| compound | space group | method | electron effective mass mn* (density of states) [mₑ] | effective conduction band density of states (300 K) [per cm³] | energy separation to the next conduction band of the same spin [eV] | effective mass (holes) [mₑ] | density-of-states mass md* for holes [mₑ] | Nv at 300 K [per cm³] |
|---|---|---|---|---|---|---|---|---|
| NaUIBr4 | C2/m | r2SCAN+U | 16 | 1.7e+21 | 0.00 | 37 | 12 | 1e+21 |